Calculated properties

gaseous GaHFCl, name: chlorofluorohydridogallium by binary-encounter-Bethe (BEB) theory on Hartree-Fock orbitals with an ωB97M-V threshold (remark: not checked against measurements) → electron-impact total ionization cross section (TICS) at 200 eV 5.76 Å², electron-impact total ionization cross section (TICS) at 500 eV 3.68 Å², electron-impact total ionization cross section (TICS) at 1000 eV 2.34 Å²
gas-phase ion-pair formation e⁻ + PhNHMe → Ph⁻ + NHMe⁺ (rearranged) + e⁻, parent molecule: N-methylaniline by r2SCAN-D4//ωB97X-D3(BJ) (remark: not checked against measurements) → thermochemical threshold Eth(0 K) 9.31 eV
an extra Ru atom in borosilicate glass with four B to 15 Si, charge 0, mean over cells by DD-PBE0 on r2SCAN geometries (remark: not checked against measurements; the glass is a bond-switching model) → effective migration barrier over 10 Å, measured from the lowest site 0.89 eV
aqueous Si-O scission with F⁻ as the etching species (Si(OH)F2-OSiH3 cluster for SiO2), no further explicit waters, etchant at 1 mol/L, associative path by ωB97M-V/SMD//B3LYP-D4 (remark: this method missed its lab check; with so few waters the separated reactants lie too high, so the etchant seems too reactive) → gas-phase electronic contribution to ΔG‡ at 25 °C 68.1 kJ mol⁻¹, solvation part of ΔG_act (continuum model, T = 25 °C) 32.3 kJ mol⁻¹, ZPE part of the Gibbs barrier (25 °C) -6.3 kJ mol⁻¹, thermal enthalpy contribution to ΔG‡ at 25 °C -0.5 kJ mol⁻¹, ΔG‡ − ΔH‡ at 25 °C (entropic term, −TΔS‡) -0.4 kJ mol⁻¹
amorphous HfO2 with 6.7×10¹⁴ OH/cm², reaction O-H* + HfI4 → O-HfI3* + HI, 10 Pa gas pressure, 1.19 nm² cell by transition-state theory on rev-vdW-DF2//r2SCAN+rVV10 (remark: this method missed its lab check on sticking probabilities; one patch of a glass that a learned potential made; with estimated vibrations) → log₁₀ of the net reaction rate per surface site (s⁻¹) at 150 °C, side reactions ignored 4.0, log₁₀ of the net reaction rate per surface site (s⁻¹) at 250 °C, side reactions ignored 3.9, log₁₀ of the net reaction rate per surface site (s⁻¹) at 350 °C, side reactions ignored 3.9, log₁₀ of the net reaction rate per surface site (s⁻¹) at 450 °C, side reactions ignored 3.9
cubic trimolybdenum silicide (Mo3Si) (Pm-3n), P_i by RPBE (remark: not checked against measurements; a host atom left its site as it relaxed) → relative formation energy of P (most stable site = 0) under extreme Mo-rich conditions, at which a native defect forms at no energy cost 6.31 eV, relative formation energy of P (most stable site = 0) under extreme Si-rich conditions, at which a native defect forms at no energy cost 4.34 eV, relative formation energy of P (most stable site = 0) at chemical potentials midway between the two limits 5.01 eV
reaction [Ni(H2O)6]²⁺ + C2O4²⁻ ⇌ [Ni(C2O4)(H2O)4] + 2 H2O in aqueous solution, ligand, in any protonation state: oxalate by r2SCAN-D4/SMD//B3LYP-D4 with no outer waters (remark: the same calculation in ωB97M-V/SMD missed its lab check; the method's mean absolute error on like measurements is 8.8 log units) → base-10 logarithm of the binding constant K at 25 °C 15.9
β-Si3N4(0001) surface with 6.0 NH2 groups and 6.0 NH groups per nm², etch step (*N)HfF3 + H2O(g) → *NH + HfF3(OH)(g) (H2O breaking the last Hf-N back bond; once the site has reacted with 2 HF; Hf in place of the reacting Si atom; the site also has a dative bond to *NH2), 1.50 nm² slab model by transition-state theory on HSE06-D3(BJ)//r2SCAN+rVV10 (remark: r2SCAN+rVV10 missed its lab check on barriers; the products lie above the transition state) → log10 reaction rate (s⁻¹ per free site, from gas, 1 Torr, 25 °C) -2.2, log10 reaction rate (s⁻¹ per free site, from gas, 1 Torr, 250 °C) -0.8, log10 reaction rate (s⁻¹ per free site, from gas, 1 Torr, 600 °C) 0.0, common logarithm of the rate coefficient in s⁻¹ for crossing the barrier from the adsorbed state at 25 °C 3.2, common logarithm of the rate coefficient in s⁻¹ for crossing the barrier from the adsorbed state at 250 °C 7.1, common logarithm of the rate coefficient in s⁻¹ for crossing the barrier from the adsorbed state at 600 °C 9.1
AlN (wurtzite), Ca content 8.33% and Ti content 8.33% of cation sites, (0001) film, +3% biaxial strain, one Al40Ca4Ti4N48 SQS by DFT (r2SCAN) (remark: the same calculation in r2SCAN+rVV10 missed its lab check) → in-plane optical dielectric constant (perpendicular to c) 4.78, electronic contribution-only relative permittivity ε∞,33, 3 ∥ c 5.04
tetragonal-phase ZrO2 with space group P42/nmc, polar-phase (001) in-plane lattice, ε∥ = 0%, this phase in its lowest-energy epitaxial orientation by r2SCAN+rVV10 → volume per cation 33.87 Å3, average biaxial film stress σf (compressive negative) 1.2 GPa
dimer-reconstructed Si(100)-(2×1) surface with each dimer atom capped by one H, etch step H2O2(g) → H2O (near the surface, with no covalent bond to it) + O (on its neighbour Si and the site's own Si), with the surface's Si-Si (the named bond) parted (the first reaction of H2O2 near the Si-Si back bond of (*Si)2(*SiH)SiF), A = 1.18 nm² per surface cell by r2SCAN+rVV10 (remark: not checked against measurements) → adsorption energy of the unreacted molecule (negative = exothermic) -0.41 eV, energy of the product relative to the separated reactants -5.35 eV
gas-phase reaction Ru(MeCp)(dmpd) + NH3 → Ru(MeCp)(NH2) + Hdmpd, dmpd: 2,4-dimethylpentadienyl by PBE0-D3(BJ) (remark: not checked against measurements) → reaction enthalpy at 298 K 213.7 kJ mol⁻¹, reaction entropy ΔSr (298 K, 1 bar) 71 J/(mol K)
one Al atom on free-standing monolayer 1H-WSe2 with a vacancy of one W and all its six Se neighbours by HSE06+rVV10 on r2SCAN+rVV10 geometries (remark: the same calculation in r2SCAN+rVV10 missed its lab check; the empty opening is metastable) → binding energy at the global-minimum site with respect to the free atom, positive if bound 6.36 eV, energy relative to an adatom on the pristine sheet at its deepest site -5.32 eV
rhombohedral Pt2Te3 (R-3m), cell and coordinates from the r²SCAN meta-GGA by HSE06 + Boltzmann transport with a constant mean free path (remark: the same calculation in r2SCAN missed its lab check; without dispersion, so weakly bound layers or chains may lie too far apart; so anisotropic that a polycrystal's value can lie far from the mean) → effective carrier density derived from the magnitude of the averaged Hall coefficient at 295 K 0.747 ×10²² cm⁻³, Hall mobility per nanometre of carrier mean free path (T = 295 K) 2.61 cm²/(V s)
reaction SiH2Cl2* → SiHCl2* + H* on Ni/Si-terminated NiSi(111) precovered with 1.9 acac per nm², 1.54 nm² cell, acac: acetylacetonate by r2SCAN+rVV10//rev-vdW-DF2 (remark: the same calculation in rev-vdW-DF2 missed its lab check on clean surfaces' barriers) → forward barrier Ea,fwd, referenced to the adsorbed reactant 0.02 eV, activation barrier for the back reaction starting from separately adsorbed products 1.08 eV, transition-state energy referenced to the vapour-phase reactant -0.63 eV
Σ25 (710)[001] symmetric tilt grain boundary in β-Sn by RPBE (remark: not checked against measurements; a lower structure may exist; the cut leaves faces that lie above the crystal's plain ones; may depend on the cell's size; the boundary is a wide layer) → interfacial work of separation 0.48 J/m^2